First-principles data

When LaCl2I (P2_1/m) is calculated with DFT-HSE06, the mean bond length at the Cl site for 3-fold coordination is 2.962 Å.